DFT results

BaGePoO6 (No. 149) was studied in r2SCAN+rVV10, where its net magnetic moment μ equals 0.0 Bohr magnetons per atom.